## InGaZnO4 in a low-density amorphous state at 5.53 g/cm³, O atom (bonded to 1 In and 2 Ga; 1.73 Å from the defect) at interstitial H (charge -1; as a hydroxyl; nearest metals Ga at 2.6 Å, Ga at 2.7 Å, Zn at 2.8 Å, In at 2.9 Å and In at 3.0 Å)
LAK on r2SCAN geometries results
remark: such values missed their lab check; a learned potential made the glass; metals trap two of the electrons, and in HSE06 such forms are almost never as stable as charge +1; includes a lasting rearrangement of the glass
¹⁷O quadrupole coupling C_Q (eQV_zz/h): -4.16 MHz